At the DD-RSH-CAM level, W replacing La in rhombohedral perovskite lanthanum aluminum oxide shows a nearest-neighbour distance dNN of W (neighbour: O), charge -1 of 2.09 angstrom, a displacement of W from the lattice site in charge state -1 of 0.97 angstrom, a nearest-neighbour distance dNN of W (neighbour: O), charge -2 of 2.20 angstrom and a displacement of W from the lattice site in charge state -2 of 0.84 angstrom.